Computed values

Calculations on the gas-phase reaction Al(iPr)3 + HF → Al(iPr)2F + C3H8 with CCSD(T)//PBE0-D3(BJ) yield a heat of reaction at 298 K (ΔH, negative if exothermic) of -212.1 kJ mol⁻¹.
Calculations on adsorbed SiIOCH3 on Si-terminated NbSi2(10-12) with optB88-vdW//rev-vdW-DF2 (remark: the same calculation in rev-vdW-DF2 missed its lab check; the surface itself rearranges; some starts fell apart, so it may be short-lived) yield a formation energy, gas references CH4, H2O, SiH4, HI and H2 of -1.38 eV.
With RPBE on r2SCAN geometries, we obtain for Ag_Ti in a-TiSi (mean over sites) (remark: not checked against measurements; a learned potential made the glass; some hops differ from the host atom's; only 2 sites gave a value; sites were chosen for an easy hop of the host's atom) a vacancy-mechanism activation energy referenced to Ti self-diffusion, ΔE_m − E_b with E_b positive for attraction of -0.69 eV.
With DFT-PBEsol, we obtain for N-doped antipolar Pbca Hf0.5Zr0.5O2 (9.38% of anion sites) with charge-compensating vacancies on 4.69% of the O sites (stress-free, one quasi-random Hf16Zr16O55N6 cell) (remark: not checked against measurements) a shortest pseudocubic lattice parameter of 5.038 Å, an intermediate axis length of the pseudocubic unit cell of 5.112 Å and a largest pseudocubic lattice parameter of 5.180 Å.
Calculations on a Cl atom (in Cl3OW; bonded to W, and to Ir of the surface; Cl-W 2.48 Å, Cl-surface Ir 2.43 Å) of reacted WOCl4 (split into Cl3OW (on Ir) and Cl (on Ir)) on adsorbate-free Ir (111) facet (coverage 0.98 per nm²) with RPBE ΔSCF on r2SCAN+rVV10 geometries (remark: its lab check passed, but had no case like this; other products may be lower) yield a Cl 2p3/2 binding energy (referenced to the Fermi level, calibrated to one measured line) of 198.51 eV.
With rev-vdW-DF2, we obtain for the reaction Si2H6* → 2 SiH3* on Ru(0001) precovered with 5.9 O per nm² (1.02 nm² cell) (remark: not checked against measurements; an adsorbate has partly split; it may split as it lands) a surface reaction energy ΔE, each adsorbate in its own cell of -0.16 eV.
Calculations on the reaction cyclo[C(CH2CH3)(SiH)CHCHCHCH]* → (EtCp)* + SiH* on Si-terminated NiSi2(111) with harmonic transition-state theory on rev-vdW-DF2 (remark: this method missed its lab check on barriers; no saddle, as the path falls straight to the products) yield a decadic logarithm of the forward rate coefficient in s⁻¹ at 200 °C of 8.7, a decadic logarithm of the forward rate coefficient in s⁻¹ at 300 °C of 9.6, a decadic logarithm of the forward rate coefficient in s⁻¹ at 400 °C of 10.3 and a log10 k_b (s⁻¹ per site, unit coverages) at 300 °C of 9.0.
Calculations on a single Ru adatom on the Cu_0.75Sb_0.25 top layer of Cu(111) with r2SCAN+rVV10 (remark: the added element's arrangement is assumed) yield a nearest Cu neighbor distance in the transition-state geometry of the most favorable hop of 2.32 Å, an elevation above the unadsorbed surface's outermost atom at the activated state of the easiest hop of 1.14 Å, a net Bader charge at the saddle point of the lowest-energy hopping path of 0.00 e and an absolute value of the Hirshfeld-projected spin moment on the adatom, easiest-hop TS of 1.94 μB.
Calculations on oxygen vacancy (V_O) in amorphous indium gallium zinc oxide with In:Ga:Zn = 2:3:1 (174-atom sample no. 4) with HSE06 (relaxed in HSE06) (remark: a learned potential made the glass; not checked against measurements; corrected for the glass's own relaxation) yield a long-range migration enthalpy E_m from the ground-state site, q = +2 of 1.22 eV.
With DFT-PBEsol, we obtain for a single Cu atom adsorbed on bare Ge(100) in the p(2×2) asymmetric-dimer reconstruction (unreacted with the surface) (remark: the same calculation in r2SCAN+rVV10 missed its lab check; an atom lies within the surface) an adatom binding energy E_b, free-atom reference (positive = bound) of 3.22 eV.
With vdW-DF2, we obtain for SiH2I2 on p(2×1)-O/Mo(110), 0.5 ML O in threefold hollows (coverage 0.89 per nm², reacted: split into SiH2 (on O) and 2 × I (on Mo), 2 I-Si bonds opened) (remark: not checked against measurements; other products may be lower) a reactive adsorption energy from the gas (negative if exothermic) of -2.13 eV.
Calculations on the Zn + I system (two neutral atoms in free space) (lowest electronic state found, head-on collision, by centre-of-mass energy) with scalar-relativistic Hartree-Fock (remark: not checked against measurements) yield a closest-approach distance at 1000 eV of 0.646 Å and a closest-approach distance at 3000 eV of 0.4607 Å.